Within ωB97M-V//ωB97X-D3(BJ), the gas-phase dissociation ZnCl(Me-amd) → ZnCl + Me-amd (Me-amd: N,N'-dimethylacetamidinato) (remark: not checked against measurements) is found to have a ΔE_diss(0 K) of 3.70 eV.